r²SCAN run on Hf2Ti4In3 (C2/m), (100) face, slab thickness = 13.8 Å finished: ⟨d_NN⟩ = 2.882 Å, film thickness t from the outermost nuclear positions = 12.34 Å, minimum interatomic distance = 2.788 Å
PBEsol run on MgRuO4, (001) film, about 10 Å thick (on the ordered crystal's own axes), with S for the outermost O finished: ⟨d_NN⟩ = 1.928 Å, out-of-plane distance between the outermost atoms = 10.76 Å, distance from a substituted site to the nearest host atom in the film = 2.131 Å
r²SCAN+D3(BJ) run on NbTi2SnS8 (C2), 2D sheet, 2-layer-thick film finished: ⟨d_NN⟩ = 2.406 Å, out-of-plane distance between the outermost atoms = 8.635 Å, average spacing between adjacent layers = 5.769 Å
PBEsol run on HfTiFeIr (F-43m), (110) face, slab thickness = 4.4 Å finished: ⟨d_NN⟩ = 2.459 Å, film thickness t from the outermost nuclear positions = 2.450 Å, minimum interatomic distance = 2.397 Å
PBEsol run on CoNiCu4 (P3m1), (11-20) face, slab thickness = 5.0 Å finished: ⟨d_NN⟩ = 2.394 Å, film thickness t from the outermost nuclear positions = 3.638 Å, minimum interatomic distance = 2.305 Å
r²SCAN run on InGa3PSb3 (P1), (010) face, slab thickness = 4.3 Å finished: ⟨d_NN⟩ = 2.484 Å, film thickness t from the outermost nuclear positions = 2.991 Å, minimum interatomic distance = 2.287 Å
r²SCAN run on SrCa5Mg4 (P4/mmm), (110) face, slab thickness = 8.4 Å finished: ⟨d_NN⟩ = 3.433 Å, film thickness t from the outermost nuclear positions = 6.111 Å, minimum interatomic distance = 3.308 Å
r²SCAN run on Ba2Ag (P-3m1), (10-10) surface, 12.3 Å film finished: ⟨d_NN⟩ = 3.310 Å, film thickness t from the outermost nuclear positions = 10.70 Å, minimum interatomic distance = 3.290 Å
r²SCAN run on SrMg3La2 (P4/mmm), (110) surface, 8.4 Å film finished: ⟨d_NN⟩ = 3.393 Å, film thickness t from the outermost nuclear positions = 6.141 Å, minimum interatomic distance = 3.304 Å
r²SCAN+D3(BJ) run on 1T-TiTe2 (P-3m1), sheet, 1 layer finished: ⟨d_NN⟩ = 2.769 Å, out-of-plane distance between the outermost atoms = 3.438 Å, lattice parameter a = 3.760 Å
r²SCAN run on Ti8Ta6Al (R-3), (10-11) surface, 11.8 Å film finished: ⟨d_NN⟩ = 2.708 Å, film thickness t from the outermost nuclear positions = 10.82 Å, minimum interatomic distance = 2.624 Å
r²SCAN run on SrAu2Cu (R-3m), (10-10) face, slab thickness = 10.2 Å finished: ⟨d_NN⟩ = 2.734 Å, film thickness t from the outermost nuclear positions = 8.707 Å, minimum interatomic distance = 2.557 Å